Calculated properties

| formula | symmetry | system | functional | remark | result |
|---|---|---|---|---|---|
| V6CuTeSe | P-6 | on the lattice of Ti6CuTeSe | HISS+SOC | - | density of states within about 0.2 eV of the Fermi level 0.297 states/eV per atom |
| Mg3NbAu4 | #123 | +2% biaxial strain in (001), no Poisson relaxation | DFT (PBEsol) | - | density of states within about 0.2 eV of the Fermi level 0.433 states/eV per atom; energy relative to the unstrained cell 9.662 meV/atom; mean in-plane stress, positive in tension 4.226 GPa |
| Cu2Te | Cmcm | +2% biaxial strain in the (010) plane | r2SCAN+D3(BJ) | - | density of states within about 0.2 eV of the Fermi level 0.398 states/eV per atom; energy relative to the unstrained cell 2.280 meV/atom; mean in-plane stress, positive in tension 0.862 GPa |
| Sn3S3Se2Te | #156 | -1.6% (0001) biaxial strain | r2SCAN+rVV10 | doubtful: the average over energy may be far from the value at the Fermi level itself, and can even change the other way | density of states within about 0.2 eV of the Fermi level 0.138 states/eV per atom |
| CuRuFeAl | #216 | - | PBEsol+SOC | - | density of states within about 0.2 eV of the Fermi level 0.845 states/eV per atom; largest spin moment on one atom 2.339 μB; largest orbital moment on one atom, in size 0.068 μB |
| NbAlF3 | Pm-3m | - | DFT (PBEsol) | - | density of states within about 0.2 eV of the Fermi level 1.198 states/eV per atom |
| TaCr2BC | #26 | in the TaMo2BC lattice | DFT-LDA | - | density of states within about 0.2 eV of the Fermi level 0.949 states/eV per atom; largest spin moment on one atom 0.000 μB; spin polarisation near the Fermi level 0.78 % |
| CaCuOSe | P4/nmm | on the lattice of CaCuOTe | WC | doubtful | density of states within about 0.2 eV of the Fermi level 0.973 states/eV per atom |